Calculated properties

| compound | space group | case | functional | remark | result |
|---|---|---|---|---|---|
| tetragonal ZrO$_{2}$ | - | Fe$_{\mathrm{Zr}}$ | HSE | this charge state isn't settled | Fe–O nearest-neighbour bond length for charge +6 1.74 Å; distance of the Fe atom from the lattice site, charge +6 0.82 Å; Fe–O nearest-neighbour bond length for charge +3 1.78 Å; distance of the Fe atom from the lattice site, charge +3 0.71 Å; Fe–O nearest-neighbour bond length for charge -1 1.94 Å; distance of the Fe atom from the lattice site, charge -1 0.00 Å |
| wurtzite GaN | P63mc | Li on Ga's site next to interstitial H, charge +1, spin 1, about Cs symmetry, nucleus: N with 4 Ga at 1.94 to 1.96 Å, 3.0 Å from the atom with the most spin, mean of 2 alike | r2SCAN on HSE06 geometries | in a test radical the isotropic part was over 25% off the all-electron value | ¹⁴N isotropic hyperfine coupling constant 2.30 MHz; dipolar hyperfine coupling T of ¹⁴N (A∥ = A$_{iso}$ + 2T) 1.84 MHz |
| gaseous BF(NH2) | - | name: amidofluoroboron | binary-encounter-Bethe (BEB) theory on G0W0 levels//ωB97X-D3(BJ) | not checked against measurements | total electron-impact ionization cross section at 70 eV 5.46 Å²; total electron-impact ionization cross section at 100 eV 5.52 Å²; total electron-impact ionization cross section at 200 eV 4.65 Å²; total electron-impact ionization cross section at 500 eV 2.88 Å²; total electron-impact ionization cross section at 1000 eV 1.79 Å² |
| initially clean bixbyite Y$_{2}$O$_{3}$(111) with 0.5 O atoms per nm² each replaced by 2 Br | - | 1.94 nm² surface cell | r2SCAN+rVV10 | - | avg. Bader partial charge prior to modification, surface Y binding 1 added Br 2.19 e; Q$_{Bader}$ (mean, after modification) of surface Y bonded to 1 added Br 2.19 e; starting mean length of the surviving Y–O back bonds at surface Y to which 1 added Br will be bonded 2.277 Å; final mean length of surviving Y–O back bonds at surface Y coordinated by 1 added Br 2.263 Å |
| HfZrO4 | Pc | Sc on Hf's site next to a vacancy of O, on the O site with 2 Hf + 2 Zr neighbours at a mean 2.19 Å, net spin 1 μB at charge 0 and 0 μB at charge -1, in a metastable form at charge 0 | HSE | - | mass-weighted atomic displacement between the relaxed 0 and -1 charge states 2.41 amu^½ Å; maximum atomic displacement between charge states 0 and -1 0.11 Å |
| antipolar orthorhombic (Pbca) Hf0.5Zr0.5O2 with Ba on 6.25% of the cation sites and compensating vacancies on 3.12% of the O sites | - | clamped to the polar phase's (111) plane at +2% biaxial strain, in its own lowest orientation, one quasi-random Hf15Zr15Ba2O62 cell | r²SCAN | not checked against measurements; the polar phase is strongly distorted | total energy relative to the ferroelectric orthorhombic (Pca2_1) film -6.0 meV per formula unit |
| the second transition state in the aqueous cleavage of the Si-H bond of SiH(SiH3)(OH)-H (a cluster model of silicon) by water | - | 3 further explicit waters, in pure water, associative path; at this point: Si-H breaks and H transfer | ωB97M-V/SMD//B3LYP-D4 | - | Wiberg bond index (WBI) for the Si-H bond to the departing group 0.35; q$_{IAO}$(central Si) 1.11 e; IAO atomic charge on the departing H atom -0.29 e |
| substitutional Pd at a site 0.3 Å below the Ru(10$\bar{1}$1) surface | - | - | RPBE on rescaled rev-vdW-DF2 geometries | the same calculation in rev-vdW-DF2 missed its lab check on pure metals | formation energy of substitutional Pd on the Ru site (referenced to the elemental solids) -0.32 eV; seg. energy (ref. like site at depth 4.4 Å, negative favors this site) -0.86 eV |
| cubic Al | Fm$\bar{3}$m | La$_{\mathrm{Al}}$ | RPBE on r2SCAN geometries | not checked against measurements | E$_{sol}$(La) vs. bulk La 0.68 eV |
| hexagonal NbSi$_{2}$ | P6$_{2}$22 | suspended (0001)-oriented film, 1.32 nm in thickness,, number of atomic layers N = 6 | PBEsol on rescaled r2SCAN geometries | not checked against measurements | energy per atom relative to the bulk crystal at 0 K 0.344 eV per atom; excess energy normalized by the nominal surface area at 0 K 2.50 J m-2 |
| transgranular (lattice) diffusion of Sc in fcc Rh | - | - | GGA-PBEsol | the same calculation in r2SCAN missed its lab check | activation energy for diffusion (including any defect formation energy) 3.85 eV |
| tetragonal Ti$_{2}$N | P4$_{2}$/mnm | (001) cleavage, anti-rutile-type structure, cut between atomic planes 1.51 Å apart, with Ti and N outermost on both sides | r2SCAN+rVV10 on r2SCAN geometries | not checked against measurements; r2SCAN probably overstates the clean faces' magnetism | relaxed work of separation W$_{sep}$ in the 1×1 surface cell (both surfaces combined) 6.27 J m-2; unrelaxed cleavage energy (total for both faces) 6.79 J m-2; maximum traction under rigid separation (estimated at the r2SCAN peak-traction opening) 48.0 GPa |
| alpha-Al$_{2}$O$_{3}$ | R$\bar{3}$c | Ca$_{\mathrm{Al}}$-F$_{\mathrm{O}}$, charge 0, atom: F with 3 Al at 1.83 to 2.17 Å, 1 Ca at 2.09 Å and 1 O at 2.34 Å, part of the defect | PBEsol ΔSCF on r2SCAN geometries | such values missed their lab check, which had only other elements | F 1s binding energy minus that of fluorine substituting for oxygen in charge state +1 -0.33 eV |
| β-Ga2O3 | C2/m | Ca on Ga's site next to a vacancy of O, in its lowest form at each charge | r²SCAN | not checked against measurements | relaxation volume ΔV$_{rel}$ of the +2 charge state, Fermi energy at the valence band edge 4.6 Å³; relaxation volume in charge state +2 with the Fermi level at the conduction band minimum 19.0 Å³ |
| bare m-HfO$_{2}$(001) surface | - | surface O atom (bonded to 4 Hf; 2.7 Å below the adsorbate-free surface's top heavy atom) beside reacted XeF2 (split into Xe (on Hf) and 2 × F (on Hf)), at a coverage of 0.95/nm² | r2SCAN on r2SCAN+rVV10 geometries | the surface is metastable, as it has a lower form; other products may be lower | net Bader charge of the oxygen atom in the ground state -1.35 e; Q$_{Bader}$ of O (final state, incl. core-hole charge) -0.82 e |
| zinc substituting for indium together with added hydrogen near the amorphous HfO$_{2}$/amorphous In$_{2}$O$_{3}$ interface | - | distance from interface 1 into the amorphous In$_{2}$O$_{3}$: 3.1 Å | HISS | one site in one model; its depth differs with its charge; not checked against measurements | E$_{bind}$ of H (isolated-atom reference, positive = stable against loss of the atom), E$_{F}$ at the amorphous In$_{2}$O$_{3}$ CBM 4.20 eV |
| a-In–Ga–Zn–O with cation ratio In:Ga:Zn = 4:1:1 | - | Zn atom (bonded to 4 O; 3.96 Å from the defect) at an O vacancy holding one H (charge +1; as H on metal; the missing O was bonded to 2 In and 1 Ga; nearest metals Ga at 1.7 Å, In at 2.4 Å, In at 2.6 Å, In at 3.3 Å and In at 3.6 Å) | r²SCAN | not checked against measurements; a learned potential made the glass; without the cell's charged background, about 0.2 eV higher per unit of positive charge; with the core hole its sign may differ | initial-state Zn 1s core-level shift (CLS) from the mean Zn binding energy in the defect-free film -0.17 eV; initial-state contribution to the Zn 1s binding energy shift, referenced to the same atom with no defect present -0.06 eV |
| bilayer of SnSSe (Se-Sn-S from the bottom) on GaSe with its upper layer shifted 5/12 of the cell's long diagonal from AbbA AbC stacking | - | letters read from the bottom, capitals for anions, all layers strained to one lattice, AbbA BcA stacking at 1/3 | r2SCAN+rVV10 | not checked against measurements | E$_{rel}$ vs. AbbA BcA stacking 8.11 meV per unit cell; spacing of the atomic planes bounding the van der Waals gap 3.322 Å; electrostatic potential of the top vacuum region relative to the bottom one -350.0 mV |
| tetragonal Al$_{2}$SbAs | P$\bar{4}$m2 | O$_{\mathrm{Sb}}$, chemically ordered alloy | r2SCAN+rVV10 | - | Bader charge of the O atom in charge state +1 -1.71 e; Bader charge of the O atom in charge state -1 -1.73 e |
| conversion of surface-bound WO$_{2}$Cl$_{2}$ and AlH$_{2}$ into surface-bound AlH$_{2}$Cl and WO$_{2}$Cl on W(110) | - | - | rev-vdW-DF2 | this method puts whole depositions too far uphill; a pose with a barely broken bond is lower | energy change of the surface reaction, each species adsorbed on its own -0.69 eV |
| α-quartz SiO$_{2}$ | P3$_{2}$21 | Ga$_{\mathrm{Si}}$-Ga$_{\mathrm{Si}}$, charge -1, spin 1/2, about C1 symmetry, nucleus: Ga with 4 O at 1.78 to 1.90 Å, part of the defect, 1.9 Å from the atom with the most spin | HSE | - | C$_{Q}$(⁶⁹Ga) 34.7 MHz; electric field gradient asymmetry parameter 0.09; Voronoi spin population of the atom -0.005 electrons; N$_{s}$↑ − N$_{s}$↓ in the atom's PAW sphere -0.005 electrons; p-orbital spin population in the atom's PAW sphere -0.011 electrons; atomic d spin population ρ$_{d}$ (PAW sphere) 0.005 electrons |
| bare Ge(111), with adatoms and rest atoms (2×2) | - | etch step CH2F2(g) → CH2F (on 1 Ge) + F (on 1 Ge) (CH2F2 breaking its C-F bond), 1.66 nm² surface cell | rev-vdW-DF2//r2SCAN+rVV10 | not checked against measurements | adsorption energy ΔE$_{ads}$ of the unreacted species (more negative = more strongly bound) -0.20 eV; E$_{rxn}$ (product minus isolated reactants) -1.21 eV |
| rutile (TiO$_{2}$) | - | Ir$_{\mathrm{Ti}}$, charge +3, spin 1, about D2h symmetry, nucleus: Ir with 6 O at 1.88 to 1.89 Å, part of the defect and with the most spin | HSE | transition-metal guests' couplings missed their lab check; the ground state is unsure; the orbital term is left out, and may be large; the isotropic part lacks core polarization; in a test radical the isotropic part was over 25% off the all-electron value | anisotropic ¹⁹³Ir hyperfine constant b (A∥ = a + 2b) 8.58 MHz |
| Cl on O's site in amorphous In-Ga-Zn oxide (In:Ga:Zn = 1:2:1) | - | - | DD-PBE0 | a learned potential made the glass; not checked against measurements; the sites that gave a value needn't be typical | standard deviation over sites of the Fermi level, counted upwards from the conduction band minimum, at which the ion takes two electrons and parts into a neutral O vacancy and a distant ion (charge +1) 0.40 eV |
| cubic GaAs | F$\bar{4}$3m | H_i at the As core of the perfect 60° dislocation, Burgers vector 1/2⟨110⟩, line along ⟨110⟩, glide plane (111), core structure: glide set, with a 5/7 ring and a single period, one defect per 16.0 Å of line | dielectric-dependent r2SCAN hybrid on r2SCAN geometries | the same calculation in r2SCAN missed its lab check in Si; includes the potential of a charged line, which depends on the cell | E$_{b}$ to the dislocation (q = +1, E$_{b}$ > 0 attractive) 1.39 eV |
| gaseous SiH2I2 | - | name: diiodosilane | binary-encounter-Bethe (BEB) theory on G0W0 levels//ωB97X-D3(BJ) | not checked against measurements | total electron-impact ionization cross section at 70 eV 14.8 Å²; total electron-impact ionization cross section at 100 eV 13.4 Å²; total electron-impact ionization cross section at 200 eV 9.66 Å²; total electron-impact ionization cross section at 500 eV 5.25 Å²; total electron-impact ionization cross section at 1000 eV 3.08 Å² |
| amorphous In-Zn mixed oxide with a molar In-to-Zn ratio of 1:1 | - | In atom (bonded to 6 O; 3.75 Å from the defect) at an O vacancy holding two H (charge 0; as two H on metals; the missing O was bonded to 2 In and 2 Zn; nearest metals Zn at 2.0 Å, In at 2.1 Å, Zn at 2.5 Å, In at 2.7 Å and In at 3.4 Å) | HSE06 on r2SCAN geometries | such values missed their lab check, which had only other elements; a learned potential made the glass; the structure isn't a minimum in HSE06 | ¹¹⁵In quadrupolar coupling constant C_Q 153 MHz |
| wurtzite AlN | P63mc | Hf on Al's site next to Hf on Al's site, charge 0, spin 1, about Cs symmetry, nucleus: N with 3 Al at 1.84 to 1.88 Å and 1 Hf at 2.05 Å, 2.05 Å from the atom with the most spin, mean of 2 alike | r2SCAN on HSE06 geometries | the ground state is unsure | ¹⁴N quadrupole coupling constant e²qQ/h -1.05 MHz; Voronoi spin population of the atom 0.067 electrons |
| one Se atom on free-standing monolayer h-BN with a four-vacancy pore of one removed N and its three neighbours, its 6 rim atoms exchanged for O | - | - | r2SCAN+rVV10 | the atom probably desorbs more easily than it passes | ΔZPE of the barrier for passing through the sheet, from the landing site 0.01 eV |
| amorphous Al2O3 on amorphous InGaZnO4 | - | Ga atom (bonded to 3 O at 1.77 to 1.80 Å and 1 S at 2.28 Å; bonded to the added S; 1.0 Å into the amorphous InGaZnO4 from the interface) at an O vacancy with added S (charge +2; 1.6 Å into the amorphous InGaZnO4 from the interface) in a stack | HSE | one small model of the interface | ground-state intrinsic atomic orbital (IAO) charge on the gallium atom 1.03 e |
| SiCl$_{3}$–Cl bond-breaking step SiCl$_{4}$* → SiCl$_{3}$* + Cl* on Si-terminated t-MoSi$_{2}$(112) with 2.4 (CH$_{3}$)$_{3}$CN nm⁻² preadsorbed | - | surface cell area 1.65 nm² | r2SCAN+rVV10//rev-vdW-DF2 | the same calculation in rev-vdW-DF2 missed its lab check on clean surfaces' barriers; the barrier may be too high, as the path starts above the reactants' lowest state; the surface itself rearranges; the layer rearranges into a higher form than its reference, and a lower one may exist; the barrier may be too low, as DFT didn't follow the whole path | forward activation barrier from the adsorbed reactant 1.88 eV; transition-state level on the energy profile, with the gas-phase reactant as zero 1.46 eV |
| added fluorine atom in amorphous Ti$_{47}$N$_{33}$O$_{20}$ | - | in one cell, at the highest saddle of the easiest endless path, with nearby atoms Ti 2.01, Ti 2.16, O 2.28, Ti 2.42, Ti 2.47 Å away, without zero-point energy | PBEsol on rescaled r2SCAN geometries | not checked against measurements; the glass itself settled at a saddle, which makes this unsure; a cell of the glass isn't fully settled; the settled glass's own saddles weren't calculated, which makes the barrier unsure; for H in metallic glasses such barriers are mostly above the measured ones; a learned potential made the glass | E$_{a}$ for permeation from F$_{2}$(g) per atom -2.20 eV |